Computed values

BH(ads) on Mo(321), periodic surface cell of 1.11 square nanometres; rev-vdW-DF2; mean reaction energy per adsorbate for forming the adlayer from BH3(g) and H2(g), at 16.2 nm⁻² -1.84 eV; mean reaction energy per adsorbate for forming the adlayer from BH3(g) and H2(g), at 21.6 nm⁻² -1.66 eV; mean reaction energy per adsorbate for forming the adlayer from BH3(g) and H2(g), at 22.5 nm⁻² -1.62 eV; mean reaction energy per adsorbate for forming the adlayer from BH3(g) and H2(g), at 23.4 nm⁻² -1.59 eV
adlayer of atomic Ti on Si/Ti-terminated C54-TiSi2(131) (axes a < b < c), periodic surface cell of 1.11 square nanometres; optB88-vdW//rev-vdW-DF2 (remark: not checked against measurements); E_form per adsorbate (mean, 0.9 nm⁻², μ_Ti = bulk Ti) 0.27 eV
CH3C-covered Si-terminated (10-11) surface of hexagonal MoSi2, periodic surface cell of 1.07 square nanometres; optB88-vdW//rev-vdW-DF2 (remark: not checked against measurements); mean reaction energy per adsorbate for forming the adlayer from CH4(g) and H2(g), at 0.9 nm⁻² 1.65 eV; mean reaction energy per adsorbate for forming the adlayer from CH4(g) and H2(g), at 2.8 nm⁻² 1.64 eV; mean reaction energy per adsorbate for forming the adlayer from CH4(g) and H2(g), at 3.7 nm⁻² 1.70 eV; mean reaction energy per adsorbate for forming the adlayer from CH4(g) and H2(g), at 5.6 nm⁻² 1.77 eV; mean reaction energy per adsorbate for forming the adlayer from CH4(g) and H2(g), at 6.6 nm⁻² 1.83 eV